Calculated properties

Crystal  Symmetry  Method  Remark  top zone-centre optical mode [cm-1]
MgInBi  F-43m  PET-OMat-S (machine-learned potential)  without LO-TO splitting  189